SrCo2Al9 (P6/mmm); r2SCAN; average DOS within approximately ±0.4 eV of the Fermi level 0.166 states/eV per atom
Pb6STe5 (C2/m, #12), -1% biaxial strain parallel to (010); r2SCAN; average volume per atom 33 Å^3/atom
zirconium iridium germanide Zr4Ir7Ge6 (Im-3m, #229); WC; calculated E_g 0.0 eV
Ru2Co3Ni (Pm); PBEsol; average DOS within approximately ±0.4 eV of the Fermi level 1.285 states/eV per atom; spin polarization near E_F -11.49 %; maximum site-projected spin moment 1.619 Bohr magnetons
GaBN2 (P-6m2), at 1 GPa; rev-vdW-DF2; average electron effective mass 0.53 m₀
intermetallic Ba2CuPd3Zn4 (C222, #21); PBEsol; average DOS within approximately ±0.2 eV of the Fermi level 0.472 states/eV per atom
lithium hafnium cobalt germanide LiHfCoGe (F-43m, #216), using the LiHfIrGe cell parameters; WC; magnetic moment per atom 0.0 μB per atom
MgPb3TeS2Se (P1), at 1 GPa; HSE06; longest Te bond length in the first coordination shell 3.301 Å; (V − V_0)/V_0 -3.213 %